Calculated properties

Crystal & Space group & Case & Functional & Remark & Result \\
\hline
LaNiN & P4_2/mmc, tetragonal & O_N center, 1-in-8 replacement & DFT-PBEsol & - & density of states within about 0.4 eV of the Fermi energy 0.582 states/eV per atom \\
Ti2As & Pnma, orthorhombic & Ga_As center, 1-in-8 replacement & DFT-HSE06 & - & density of states within about 0.4 eV of the Fermi energy 0.632 states/eV per atom \\
Zr3V2C5 & R-3m, rhombohedral & neutral Vac_C center (next to 6 V), 40-atom supercell & WC & - & density of states within about 0.4 eV of the Fermi energy 0.343 states/eV per atom \\
ordered W0.875Mo0.125N & P2, monoclinic & - & DFT-r2SCAN & - & density of states within about 0.4 eV of the Fermi energy 0.499 states/eV per atom \\
Y2Cu4AlGa3 & Amm2, orthorhombic & - & DFT-r2SCAN & - & density of states within about 0.4 eV of the Fermi energy 0.407 states/eV per atom; energy of mixing ΔE_mix (reference states: YCu2Ga2 and YCu2Al2, both in space group I4/mmm) -5.055 meV/atom \\
ordered Ag3In0.5Al0.5 & P4/mmm, tetragonal & neutral V_Ag center (next to 8 Ag and 4 Al), 32-atom supercell & DFT-r2SCAN & - & density of states within about 0.4 eV of the Fermi energy 0.312 states/eV per atom \\
Sc2N & R-3m, rhombohedral & neutral V_N center (site 2 of 2), 24-atom supercell & DFT-PBEsol & - & density of states within about 0.4 eV of the Fermi energy 0.928 states/eV per atom \\
TaIr4Al5 & P4/mmm, tetragonal & Hf_Ta center, 1-in-4 replacement & DFT-r2SCAN & - & density of states within about 0.4 eV of the Fermi energy 0.231 states/eV per atom \\
KHfBr3 & P6_3/mmc, hexagonal & - & DFT-r2SCAN & - & density of states within about 0.4 eV of the Fermi energy 0.378 states/eV per atom \\
Sc4IrNi2Cu & R-3m & - & r2SCAN+rVV10 & - & density of states within about 0.4 eV of the Fermi energy 0.559 states/eV per atom \\
LaRh2B2N & I4/mmm & O substituting for N, 1 in 5 & DFT-r2SCAN & - & density of states within about 0.4 eV of the Fermi energy 0.176 states/eV per atom \\
Ti3WCo2 & P4/mmm, tetragonal & neutral V_Co center, 24-atom supercell & DFT-PBEsol & - & density of states within about 0.4 eV of the Fermi energy 0.958 states/eV per atom \\
RuAgBi2O6 & R3, rhombohedral & neutral Cu_i center, 30-atom supercell & DFT-PBEsol & doubtful: the moment doesn't fit the electron count, so bands are partly filled on this k-mesh & density of states within about 0.4 eV of the Fermi energy 0.396 states/eV per atom; spin polarization near the Fermi level -15.04 %; net spin magnetic moment per cell 3.406 μB; maximum site-projected spin moment 1.223 μB \\
Ti2MnIr2CuGa2 & P-4m2, tetragonal & - & DFT-PBEsol & - & density of states within about 0.4 eV of the Fermi energy 0.389 states/eV per atom \\
Mg3Pt3Zn2 & P6_3/mcm, hexagonal & - & DFT-PBEsol & - & density of states within about 0.4 eV of the Fermi energy 0.355 states/eV per atom \\
CaRuFeSi2 & I-4m2, tetragonal & neutral V_Ru center, 25-atom supercell & DFT-r2SCAN & doubtful: the cells may be in different spin or electronic states, so their differences needn't come from the stated change & density of states within about 0.4 eV of the Fermi energy 0.583 states/eV per atom \\